Calculated properties

ordered GaP0.2As0.8 (space group R3m) (+1.5% biaxial strain in the (0001) plane) was studied in GGA-PBEsol, where its electron effective mass m* equals 0.03 m_e. SnSiGeO6 (space group P1) (-4.5% biaxial strain in the (001) plane, other dimensions held) was studied in r²SCAN, where its electron effective mass m* equals 0.45 m_e. 6H-SiC (space group P63mc) (+2% biaxial strain in the (10-10) plane, other dimensions held) was studied in GGA-PBE, where its electron effective mass m* equals 0.51 m_e. As measured, unstrained SiC (6H, P63mc) has an electron mass of 0.69 m_e. Within BLYP, Sr3AsSb (space group Pm-3m) (at 2 GPa) (remark: doubtful: the gap is so narrow that the bands may be inverted) is found to have an electron effective mass m* of 0.03 m_e. Pd3Nb2S8 (space group Pbam) (on the lattice of Pd3Nb2Se8) was studied in r2SCAN+rVV10 (remark: doubtful: a control may not isolate what it is meant to, or may not be quite as described), where its electron effective mass m* equals 0.79 m_e. InAl2GaP3Sb (space group P1) was studied in r²SCAN, where its electron effective mass m* equals 0.17 m_e. GeHf3O8 (space group Pmmm) was studied in GGA-PBE, where its electron effective mass m* equals 0.33 m_e. Hf3SiO8 (space group Immm) was studied in r²SCAN, where its electron effective mass m* equals 0.88 m_e.